Calculated properties

InSbSe2 (C2/m) / PET-MAD-S 1.6 (machine-learned potential) / elastic-constant Debye temperature T_D 154.0 K
Lu3O (P6322) / DFT-HSE06 / lowest ω_opt(Γ) (< 0 if imaginary) 68.95 1/cm
Ta4SnC2Te (P-6m2) / PET-MAD-S 1.6 (machine-learned potential) (remark: without LO-TO splitting) / highest phonon wavenumber at q = 0 (without LO–TO splitting) 604 1/cm
Pd9Mn7 (I4/mmm), at p = 6 GPa / PET-OMat-S (machine-learned potential) (remark: not the ground state) / volume 14.5 A^3/atom
AlAgSiO4 (I-4) / DFT (LDA) (remark: doubtful: it includes the strain energy of another functional's geometry) / E_f -2.57 eV atom⁻¹
BaSrMg2Si2 (P4mm), -1.2% uniaxial strain along [100] / DFT (LDA) / D(E) averaged from about 0.2 eV below to about 0.2 eV above E_F 0.104 states/eV per atom / energy difference ΔE with respect to the unstrained lattice 0.955 meV atom⁻¹ / tension-positive uniaxial stress -0.996 GPa
HgCdMg4Se6 (P1) / MN15-L / computed minimum direct energy gap 2.239 eV
Pt2Ta2GeSi (Pmc2_1), cell parameters taken from Ta2Ni2GeSi / DFT-HSE06 / computed band-gap energy 0.00 eV